Simulation summary

* monoclinic hafnium oxide, Pd atom occupying a Hf lattice site, charge -3, spin 1/2, about C1 symmetry, nucleus: O with 3 Hf at 2.11 to 2.16 Å and 1 Pd at 2.26 Å, 2.26 Å from the atom with the most spin: HSE isotropic ¹⁷O HFCC -54.4 MHz, anisotropic ¹⁷O hyperfine coupling constant b (A∥ = a + 2b) -11.9 MHz, eQV_zz/h at the ¹⁷O nucleus 1.34 MHz, quadrupolar asymmetry parameter ηQ 0.77, Voronoi spin population of the atom 0.069 electrons, site-projected net spin of s character (PAW sphere) 0.006 electrons
* cleavage of the Si–N bond of the silicon nitride cluster model SiF3-NHSiH3 by H3PO4 in aqueous solution, 4 additional explicit water molecules, 1 M etchant, associative mechanism: PBE0-D3(BJ)/SMD//B3LYP-D4 (remark: this method missed its lab check) ΔG(separated reactants → adduct Int4) at 25 °C -25.0 kJ mol⁻¹, Gibbs free energy of the fifth transition state (Si–N bond cleavage) relative to the separated reactants at 25 °C 10.2 kJ mol⁻¹, ΔG of the product complex vs. separated reactants (25 °C) -43.1 kJ mol⁻¹
* charge-compensated Gd-doped tetragonal ZrO2 (P42/nmc) with Gd on 12.5% of cation sites and vacancies on 3.12% of O sites, lattice-matched to the polar phase's (001) plane under +2% biaxial strain, own minimum-energy orientation, cation disorder from a single Zr28Gd4O62 SQS: GGA-PBEsol (remark: not checked against measurements; the tetragonal cell is distorted, and is tetragonal only on average) average high-frequency dielectric constant ε∞ 5.09
* zinc-blende indium phosphide (F-43m), defect pair of P on the In site and P on the In site, charge 0, C1 symmetry, local vibrational mode: the 8th highest of 15 found about its light atoms, mostly of atoms other than the defect's P and P, in a phonon gap: r²SCAN (remark: its lab check passed, but had no case like this; further local modes may be missing) harmonic vibrational frequency 268 1/cm
* inward N diffusion at Mo(100), N coverage 5.0 nm⁻² (4 per cell), least strongly bound atom, lowest-energy adsorption site → lowest-energy subsurface site (depth ≤ 2.15 Å), others stay on the surface: r²SCAN+rVV10 + harmonic transition-state theory on rescaled rev-vdW-DF2 geometries and vibrations (remark: not checked against measurements) log₁₀ k (T = 200 °C, k in s⁻¹) -15.3, log₁₀ k (T = 300 °C, k in s⁻¹) -10.4, log₁₀ k (T = 400 °C, k in s⁻¹) -7.0
* amorphous phase of In-Ga-Zn-O with 3:1:1 cation stoichiometry, In atom (bonded to 6 O; 2.94 Å from the defect) at an O vacancy with one H 2.7 Å away (charge -1; as H on metal; the missing O was bonded to 2 In and 1 Ga; the metals nearest to the vacant site are In at 1.5 Å, Ga at 1.7 Å, In at 2.9 Å, Zn at 3.2 Å and In at 3.3 Å): r²SCAN (remark: such values missed their lab check, which had only other elements; a learned potential made the glass; metals trap two of the electrons, and in HSE06 such forms are almost never as stable as charge +1; includes a lasting rearrangement of the glass) ¹¹⁵In NQCC (C_Q) 178 MHz, ηQ 0.54
* phosphorus-doped oxide (PSG) with 1 P per 8 Si (Si32P4O74 cell), reaction Si-O + CH3OH → Si-OCH3 + H-O of one molecule with one Si-O bond, via the lowest-energy TS located among the bonds studied: PBE0-D3(BJ) on r²SCAN+rVV10 geometries (remark: barely checked against measurements; the glass is a bond-switching model; probably about 0.2 eV too low, to judge by coupled cluster on molecules) reaction barrier measured from the molecule's most stable state beside the bond 0.80 eV
* Si2Cl6* → 2SiCl3* step on Si-terminated NbSi2(10-12) + 16.9 Nb/nm², surface cell area 1.53 nm²: r²SCAN+rVV10//rev-vdW-DF2 (remark: the same calculation in rev-vdW-DF2 missed its lab check on clean surfaces' barriers; the surface itself rearranges; the layer rearranges into a lower form than its reference; the layer is metastable; only an estimate, as no saddle converged; a reactant or product has no intact minimum) apparent activation barrier, referenced to the gas-phase reactant -1.87 eV
* θ-TaN(0001), with a full layer of NH in the places of the next N, band of the N-H stretch of NH bonded to three Ta (12 modes per cell), cell area 0.9 nm²: rev-vdW-DF2 (remark: not checked against measurements; an idealized termination) infrared intensity I⊥ (per cell, field perpendicular to the surface plane) 1.8 km/mol
* gaseous triplet Pt(CH3S)F5: ωB97X-D3(BJ) (remark: a species has a lower, rearranged form; a species is a high-lying triplet, not what would really form) molecular dipole moment 8.60 D
* amorphous Ga-Zn oxide (Ga:Zn = 5:1), Ga atom (bonded to 4 O; to 5 O without the defect; 2.38 Å from the defect) at an O vacancy (charge +2; the missing O was bonded to 3 Ga; nearest metals Ga at 2.2 Å, Ga at 2.3 Å, Ga at 2.4 Å, Ga at 2.9 Å and Ga at 3.3 Å): r²SCAN (remark: such values missed their lab check; a learned potential made the glass) C_Q(⁷¹Ga) 15.0 MHz, ηQ 0.37
* ordered Ga0.5Al0.5Sb (P-4m2), interstitial Mo atom, alloy with an ordered atomic arrangement: r²SCAN+rVV10 with HSE06 band edges (remark: a lower state may be missing; spin-orbit coupling matters here, and is left out; less sure for a partly filled d or f shell; a charge may not be stable) trap level Et − Ev (2+/+) 0.10 eV, trap depth Ec − Et (2+/+) 0.99 eV
* β-Si3N4(0001), bare and reconstructed, one impact of a neutral 5 eV Cl atom, normal incidence, impact line 1.78 Å from a N atom 0.8 Å below the top and 0.46 Å from a Si atom 1.9 Å below the top, slab at 0 K: r²SCAN molecular dynamics (remark: not checked against measurements; one trajectory, not a mean) relaxed depth of the remaining Cl relative to the host's highest atom, positive below -1.2 Å, N_broken, slab bonds still broken between remaining atoms after relaxing 0.00
* beta-gallium oxide (C2/m), defect pair of a F atom occupying an O lattice site and a Ga vacancy defect, Ga site: 4-fold O coordination, mean distance 1.84 Å, O site: 3-fold Ga coordination, mean distance 1.91 Å, net moment 3 μB (q = +1) and 2 μB (q = 0), metastable geometry for q = +1: r²SCAN (remark: one charge would lose its carrier to a band; from an extrapolated curve; such barriers missed their lab check, and real ones can be far lower) Marcus activation energy for electron capture by the defect in charge state +1 2.47 eV
* defect complex of an oxygen vacancy and an added nitrogen atom near the a-Al2O3/a-InGaZnO4 heterointerface, in the amorphous InGaZnO4, 0.2 Å away from interface 1: TASK (remark: one site in one model; the defect moves or rebonds away from this site; includes a wider rearrangement of the stack; its depth differs with its charge; the same calculation in HSE06 missed its lab check) ε(+5/+4) − E_VBM, a-InGaZnO4 1.43 eV, ε(+5/0) − E_VBM, a-InGaZnO4 1.33 eV, ε(+4/-1) − E_VBM, a-InGaZnO4 1.29 eV
* reaction [Au(SO4)(H2O)]⁻(aq) ⇌ [Au(SO4)(OH)]²⁻(aq) + H⁺(aq), ligand, in any protonation state: sulfate: DLPNO-CCSD(T)/CBS//B3LYP-D4 plus ωB97M-V/SMD solvation with no outer waters and a literature proton hydration energy (remark: the same calculation in ωB97M-V/SMD missed its lab check; the method's mean absolute error on like measurements is 4.4 log units) dissociation constant (pKa, 25 °C) 6.0